MnPO3F·2H2O (P-1) was studied in r2SCAN+U+rVV10 (remark: without LO-TO splitting), where its highest Γ-point phonon frequency equals 3652 cm-1.